| Formula | Space group | Case | Method | Remark | Result |
|---|---|---|---|---|---|
| EuB6 | Pm-3m | - | revPBE+U | doubtful | density of states within about 0.2 eV of the Fermi energy 0.042 states/eV per atom; spin polarization near the Fermi level 55.06 % |
| TiSi2C3 | P3m1, no. 156 | -4.5% biaxial strain in the (0001) plane, other dimensions held | GGA-PBE | doubtful | harmonic mean of the directional hole effective masses 0.869 m₀ |